Computed values

[RPBE on r2SCAN geometries] ZrSi2 (Cmcm), K diffusing by the vacancy mechanism, replacing Si, paired with a vacancy on the Si sublattice, axis lengths c < a < b, element-rich limits from the pure elements or spontaneous vacancy formation, ignoring other compounds (remark: the same calculation in r2SCAN missed its lab check; diffusion in real samples may be far faster): diffusion activation energy at the equilibrium vacancy concentration under Zr-rich conditions = 0.75 eV, diffusion activation energy at the equilibrium vacancy concentration under Si-rich conditions = 1.58 eV
[RPBE on r2SCAN geometries] OsAl (Pm-3m), W diffusing by the vacancy mechanism, substitutional on the Al site, paired with an Al vacancy, chemical potentials limited by the elemental phases or spontaneous vacancy formation, competing compounds neglected (remark: the same calculation in r2SCAN missed its lab check; diffusion in real samples may be far faster): diffusion activation energy at the equilibrium vacancy concentration under Os-rich conditions = 7.15 eV, diffusion activation energy at the equilibrium vacancy concentration under Al-rich conditions = 7.88 eV
[r2SCAN meta-GGA] TiSi2 (Cmcm), Sb migration by the vacancy mechanism, on Si's site, paired with a vacancy of Si, axes a < c < b, rich limits set by the pure elements or spontaneous vacancies, ignoring other compounds (remark: this method missed its lab check; diffusion in real samples may be far faster): diffusion activation energy at the equilibrium vacancy concentration under Ti-rich conditions = 0.50 eV, diffusion activation energy at the equilibrium vacancy concentration under Si-rich conditions = 1.21 eV
[PBEsol on r2SCAN geometries] Nb (Im-3m), Be migration by the vacancy mechanism, on Nb's site, paired with a vacancy of Nb (remark: the same calculation in r2SCAN missed its lab check on differences between solutes): Q with thermal equilibrium vacancies = 3.40 eV, extrinsic diffusion activation energy (fixed vacancy concentration) = 0.54 eV
[optB86b-vdW on r2SCAN geometries] RhSi (Pnma), Mo diffusing by the vacancy mechanism, Rh sublattice, paired with V_Rh, lattice parameters b < a < c, rich limits at the elemental references or the onset of spontaneous vacancy formation, other compounds not considered (remark: the same calculation in r2SCAN missed its lab check; an upper bound; diffusion in real samples may be far faster): diffusion activation energy at the equilibrium vacancy concentration under Rh-rich conditions = 5.14 eV, diffusion activation energy at the equilibrium vacancy concentration under Si-rich conditions = 3.57 eV
[PBEsol on r2SCAN geometries] ZrN (Fm-3m), Ga migration by the vacancy mechanism, on N's site, paired with a vacancy of N, rich limits set by the pure elements or spontaneous vacancies, ignoring other compounds (remark: the same calculation in r2SCAN missed its lab check; diffusion in real samples may be far faster): diffusion activation energy at the equilibrium vacancy concentration under Zr-rich conditions = 3.03 eV, diffusion activation energy at the equilibrium vacancy concentration under N-rich conditions = 6.00 eV
[optB86b-vdW on r2SCAN geometries] RuTi (Pm-3m), Ta migration by the vacancy mechanism, starting from Ta on Ru's site and a vacancy of Ru, whose lowest pair has Ta moved to Ti's site, rich limits set by the pure elements or spontaneous vacancies, ignoring other compounds (remark: the same calculation in r2SCAN missed its lab check; an upper bound; diffusion in real samples may be far faster): diffusion activation energy at the equilibrium vacancy concentration under Ru-rich conditions = 6.75 eV, diffusion activation energy at the equilibrium vacancy concentration under Ti-rich conditions = 5.23 eV
[RPBE on r2SCAN geometries] TaN (P-62m), Fe diffusing by the vacancy mechanism, substitutional on the Ta site, paired with a Ta vacancy, chemical potentials limited by the elemental phases or spontaneous vacancy formation, competing compounds neglected (remark: the same calculation in r2SCAN missed its lab check; may not be converged with the cell's size; diffusion in real samples may be far faster): diffusion activation energy at the equilibrium vacancy concentration under Ta-rich conditions = 5.80 eV, diffusion activation energy at the equilibrium vacancy concentration under N-rich conditions = 3.84 eV
[RPBE on r2SCAN geometries] MoC (P-6m2), K diffusing by the vacancy mechanism, substitutional on the Mo site, paired with a Mo vacancy, chemical potentials limited by the elemental phases or spontaneous vacancy formation, competing compounds neglected (remark: the same calculation in r2SCAN missed its lab check; diffusion in real samples may be far faster): diffusion activation energy at the equilibrium vacancy concentration under Mo-rich conditions = 6.89 eV, diffusion activation energy at the equilibrium vacancy concentration under C-rich conditions = 6.53 eV
[optB86b-vdW on r2SCAN geometries] Mo2C (Pbcn), Ca diffusing by the vacancy mechanism, on the Mo site, paired with a V_Mo, axes a < c < b, rich limits from the pure elements or spontaneous vacancy formation, competing phases ignored (remark: the same calculation in r2SCAN missed its lab check; diffusion in real samples may be far faster): diffusion activation energy at the equilibrium vacancy concentration under Mo-rich conditions = 5.21 eV, diffusion activation energy at the equilibrium vacancy concentration under C-rich conditions = 4.93 eV
[r2SCAN meta-GGA] HfN (Fm-3m), Ga diffusing by the vacancy mechanism, substitutional on the N site, paired with a N vacancy, chemical potentials limited by the elemental phases or spontaneous vacancy formation, competing compounds neglected (remark: this method missed its lab check; diffusion in real samples may be far faster): diffusion activation energy at the equilibrium vacancy concentration under Hf-rich conditions = 3.22 eV, diffusion activation energy at the equilibrium vacancy concentration under N-rich conditions = 4.10 eV
[r2SCAN meta-GGA] Rh (Fm-3m), Sc diffusing by the vacancy mechanism, replacing rhodium, with a rhodium-site vacancy as its partner (remark: this method missed its lab check on differences between solutes): Q with thermal equilibrium vacancies = 3.52 eV, extrinsic diffusion activation energy (fixed vacancy concentration) = 1.68 eV
[r2SCAN meta-GGA] Ni2Al3 (P-3m1), Sn diffusing by the vacancy mechanism, substitutional on the Al site, paired with an Al vacancy, chemical potentials limited by the elemental phases or spontaneous vacancy formation, competing compounds neglected (remark: this method missed its lab check; an upper bound; diffusion in real samples may be far faster): diffusion activation energy at the equilibrium vacancy concentration under Ni-rich conditions = 2.83 eV, diffusion activation energy at the equilibrium vacancy concentration under Al-rich conditions = 3.90 eV
[r2SCAN meta-GGA] Al (Fm-3m), Li diffusing by the vacancy mechanism, replacing aluminum, with an aluminum-site vacancy as its partner (remark: this method missed its lab check on differences between solutes): Q with thermal equilibrium vacancies = 1.53 eV, extrinsic diffusion activation energy (fixed vacancy concentration) = 0.80 eV
[PBEsol on r2SCAN geometries] NiSi2 (Fm-3m), Bi diffusing by the vacancy mechanism, substitutional on the Si site, paired with a Si vacancy, chemical potentials limited by the elemental phases or spontaneous vacancy formation, competing compounds neglected (remark: the same calculation in r2SCAN missed its lab check; an upper bound; diffusion in real samples may be far faster): diffusion activation energy at the equilibrium vacancy concentration under Ni-rich conditions = 0.62 eV, diffusion activation energy at the equilibrium vacancy concentration under Si-rich conditions = 1.30 eV
[PBEsol on r2SCAN geometries] ZrC (Fm-3m), Mn diffusing by the vacancy mechanism, substitutional on the Zr site, paired with a Zr vacancy, chemical potentials limited by the elemental phases or spontaneous vacancy formation, competing compounds neglected (remark: the same calculation in r2SCAN missed its lab check; a lower path may be missing; diffusion in real samples may be far faster): diffusion activation energy at the equilibrium vacancy concentration under Zr-rich conditions = 10.72 eV, diffusion activation energy at the equilibrium vacancy concentration under C-rich conditions = 9.75 eV
[RPBE on r2SCAN geometries] ZrB2 (P6/mmm), Pt diffusing by the vacancy mechanism, substitutional on the Zr site, paired with a Zr vacancy, chemical potentials limited by the elemental phases or spontaneous vacancy formation, competing compounds neglected (remark: the same calculation in r2SCAN missed its lab check; may not be converged with the cell's size; an upper bound; diffusion in real samples may be far faster): diffusion activation energy at the equilibrium vacancy concentration under Zr-rich conditions = 8.93 eV, diffusion activation energy at the equilibrium vacancy concentration under B-rich conditions = 5.94 eV
[RPBE on r2SCAN geometries] NbSi2 (P6222), Ni diffusing by the vacancy mechanism, substitutional on the Nb site, paired with a Nb vacancy, chemical potentials limited by the elemental phases or spontaneous vacancy formation, competing compounds neglected (remark: the same calculation in r2SCAN missed its lab check; an upper bound; diffusion in real samples may be far faster): diffusion activation energy at the equilibrium vacancy concentration under Nb-rich conditions = 7.77 eV, diffusion activation energy at the equilibrium vacancy concentration under Si-rich conditions = 6.19 eV
[optB86b-vdW on r2SCAN geometries] Mo3Si (Pm-3n), Ir diffusing by the vacancy mechanism, substitutional on the Mo site, paired with a Mo vacancy, chemical potentials limited by the elemental phases or spontaneous vacancy formation, competing compounds neglected (remark: the same calculation in r2SCAN missed its lab check; an upper bound; diffusion in real samples may be far faster): diffusion activation energy at the equilibrium vacancy concentration under Mo-rich conditions = 4.15 eV, diffusion activation energy at the equilibrium vacancy concentration under Si-rich conditions = 3.75 eV
[RPBE on r2SCAN geometries] Nb4N3 (I4/mmm), Mg diffusing by the vacancy mechanism, substitutional on the Nb site, paired with a Nb vacancy, chemical potentials limited by the elemental phases or spontaneous vacancy formation, competing compounds neglected (remark: the same calculation in r2SCAN missed its lab check; diffusion in real samples may be far faster): diffusion activation energy at the equilibrium vacancy concentration under Nb-rich conditions = 4.65 eV, diffusion activation energy at the equilibrium vacancy concentration under N-rich conditions = 3.28 eV
[optB86b-vdW on r2SCAN geometries] W2C (P-31m), Cd diffusing by the vacancy mechanism, substitutional on the W site, paired with a W vacancy, chemical potentials limited by the elemental phases or spontaneous vacancy formation, competing compounds neglected (remark: the same calculation in r2SCAN missed its lab check; diffusion in real samples may be far faster): diffusion activation energy at the equilibrium vacancy concentration under W-rich conditions = 4.57 eV, diffusion activation energy at the equilibrium vacancy concentration under C-rich conditions = 4.49 eV
[optB86b-vdW on r2SCAN geometries] MoSi2 (I4/mmm), In diffusing by the vacancy mechanism, substitutional on the Si site, paired with a Si vacancy, chemical potentials limited by the elemental phases or spontaneous vacancy formation, competing compounds neglected (remark: the same calculation in r2SCAN missed its lab check; may not be converged with the cell's size; diffusion in real samples may be far faster): diffusion activation energy at the equilibrium vacancy concentration under Mo-rich conditions = 2.13 eV, diffusion activation energy at the equilibrium vacancy concentration under Si-rich conditions = 2.82 eV
[r2SCAN meta-GGA] Ti2CN (I41/amd), Os migration by the vacancy mechanism, an ordered alloy, on Ti's site, paired with a vacancy of Ti (remark: this method missed its lab check; diffusion in real samples may be far faster): equilibrium-vacancy diffusion activation energy with μ_Ti set to bulk Ti = 9.46 eV
[r2SCAN meta-GGA] ScAl (Pm-3m), Co migration by the vacancy mechanism, on Sc's site, paired with a vacancy of Sc, rich limits set by the pure elements or spontaneous vacancies, ignoring other compounds (remark: this method missed its lab check; the whole cell distorts, so it may depend on the cell's size; may not be converged with the cell's size; diffusion in real samples may be far faster): diffusion activation energy at the equilibrium vacancy concentration under Sc-rich conditions = 2.57 eV, diffusion activation energy at the equilibrium vacancy concentration under Al-rich conditions = 1.58 eV
[PBEsol on r2SCAN geometries] Ti2AlC (P63/mmc), In diffusing by the vacancy mechanism, replacing aluminum, with an aluminum-site vacancy as its partner (remark: the same calculation in r2SCAN missed its lab check; diffusion in real samples may be far faster): equilibrium-vacancy diffusion activation energy with μ_Al set to bulk Al = 3.76 eV
[PBEsol on r2SCAN geometries] TaC (Fm-3m), In diffusing by the vacancy mechanism, substitutional on the C site, paired with a C vacancy, chemical potentials limited by the elemental phases or spontaneous vacancy formation, competing compounds neglected (remark: the same calculation in r2SCAN missed its lab check; diffusion in real samples may be far faster): diffusion activation energy at the equilibrium vacancy concentration under Ta-rich conditions = 2.97 eV, diffusion activation energy at the equilibrium vacancy concentration under C-rich conditions = 3.39 eV
[r2SCAN meta-GGA] Ta2AlC (P63/mmc), Re migration by the vacancy mechanism, on Al's site, paired with a vacancy of Al (remark: this method missed its lab check; diffusion in real samples may be far faster): equilibrium-vacancy diffusion activation energy with μ_Al set to bulk Al = 4.33 eV
[r2SCAN meta-GGA] Ni2Si (Pnma), Nb diffusing by the vacancy mechanism, Ni sublattice, paired with V_Ni, lattice parameters b < a < c, rich limits at the elemental references or the onset of spontaneous vacancy formation, other compounds not considered (remark: this method missed its lab check; diffusion in real samples may be far faster): diffusion activation energy at the equilibrium vacancy concentration under Ni-rich conditions = 2.72 eV, diffusion activation energy at the equilibrium vacancy concentration under Si-rich conditions = 1.93 eV
[optB86b-vdW on r2SCAN geometries] TiB2 (P6/mmm), Sc diffusing by the vacancy mechanism, substitutional on the Ti site, paired with a Ti vacancy, chemical potentials limited by the elemental phases or spontaneous vacancy formation, competing compounds neglected (remark: the same calculation in r2SCAN missed its lab check; may not be converged with the cell's size; diffusion in real samples may be far faster): diffusion activation energy at the equilibrium vacancy concentration under Ti-rich conditions = 11.33 eV, diffusion activation energy at the equilibrium vacancy concentration under B-rich conditions = 8.04 eV
[r2SCAN meta-GGA] TiAl3 (I4/mmm), Be diffusing by the vacancy mechanism, substitutional on the Al site, paired with an Al vacancy, chemical potentials limited by the elemental phases or spontaneous vacancy formation, competing compounds neglected (remark: this method missed its lab check; diffusion in real samples may be far faster): diffusion activation energy at the equilibrium vacancy concentration under Ti-rich conditions = 3.11 eV, diffusion activation energy at the equilibrium vacancy concentration under Al-rich conditions = 3.69 eV
[optB86b-vdW on r2SCAN geometries] VN (P-6m2), Rh diffusing by the vacancy mechanism, substitutional on the V site, paired with a V vacancy, chemical potentials limited by the elemental phases or spontaneous vacancy formation, competing compounds neglected (remark: the same calculation in r2SCAN missed its lab check; diffusion in real samples may be far faster): diffusion activation energy at the equilibrium vacancy concentration under V-rich conditions = 6.97 eV, diffusion activation energy at the equilibrium vacancy concentration under N-rich conditions = 4.24 eV
[PBEsol on r2SCAN geometries] RuAl (Pm-3m), Hf diffusing by the vacancy mechanism, substitutional on the Al site, paired with an Al vacancy, chemical potentials limited by the elemental phases or spontaneous vacancy formation, competing compounds neglected (remark: the same calculation in r2SCAN missed its lab check; a structure wasn't relaxed in its final electronic state; the vacancy wasn't relaxed in its final electronic state; diffusion in real samples may be far faster): diffusion activation energy at the equilibrium vacancy concentration under Ru-rich conditions = 5.90 eV, diffusion activation energy at the equilibrium vacancy concentration under Al-rich conditions = 7.15 eV